* α-cristobalite SiO2(101) with 4.9 single silanols per nm², recoil ejection of H from the surface, PKA: outermost H with 1 H–O bond to the surface, direction: outward normal, cell: 1.63 nm², temperature: 0 K: r2SCAN molecular dynamics (remark: not checked against measurements) threshold recoil energy 7.23 eV, ratio of the threshold recoil energy to the frozen-atom removal energy 1.30
* (100) silicon substrate, originally bare with buckled dimers in a p(2×2) pattern, that has taken up 0.8 × 10¹⁴ HF/cm², recoil ejection of F from the surface, PKA: outermost F with 1 F–Si bond to the surface, direction: outward normal, cell: 1.18 nm², temperature: 0 K: r2SCAN molecular dynamics (remark: this method missed its lab check on differences between elements' cohesive energies) threshold recoil energy 6.72 eV, ratio of the threshold recoil energy to the frozen-atom removal energy 1.16
* Si0.5Ge0.5(100)-(2×1), with one H on each dimer atom, then modified (H replaced by F: 4.9 per nm²), recoil ejection of SiF3 from the surface, COM kick to SiF3 along the outward normal, 1 Si-Ge bond to slab, group's Si at depth 0.89 Å from topmost atom, A_cell = 1.22 nm², T = 0 K: r2SCAN molecular dynamics (remark: not checked against measurements; the threshold for a recoil of one of its atoms alone could be quite different) threshold recoil energy 3.94 eV, ratio of the threshold recoil energy to the frozen-atom removal energy 1.36
* copper (110) (clean starting surface, added chlorine coverage 1.4 nm⁻²), recoil ejection of CuCl from the surface, kick along the outward normal to the group CuCl as a whole with ligands that it shared with its neighbours, which has 7 Cu-Cu and 1 Cl-Cu bonds to the surface and whose Cu lies 1.83 Å below the highest atom, 0.72 nm² cell at 0 K: r2SCAN molecular dynamics (remark: this method missed its lab check on differences between elements' cohesive energies; the threshold for a recoil of one of its atoms alone could be quite different) threshold recoil energy 4.34 eV, ratio of the threshold recoil energy to the frozen-atom removal energy 1.00